DFT results

crystal	case	functional	remark	result
single oxygen vacancy with an added NH unit near the amorphous HfO₂/amorphous In₃GaZn₂O₈ heterointerface	in the amorphous In₃GaZn₂O₈, 0.5 Å away from interface 1	HSE06	one site in one model; a metastable level; the passivant doesn't stay bonded at the defect; includes a wider rearrangement of the stack; its depth differs with its charge; this method missed its lab check	E(+2/+1) − EV, with EV of amorphous In₃GaZn₂O₈ 1.25 eV
near-interface oxygen vacancy in a-Al₂O₃/a-In₃GaZn₂O₈	in the amorphous Al₂O₃, 1.3 Å away from interface 1	TASK	one site in one model; one charge is only metastable; the defect moves or rebonds away from this site; a lower state of another sort isn't counted; a lower structure may be missing; the same calculation in HSE06 missed its lab check	E(+2/+1) − EV, with EV of amorphous In₃GaZn₂O₈ 2.76 eV; E(+2/0) − EV, with EV of amorphous In₃GaZn₂O₈ 2.34 eV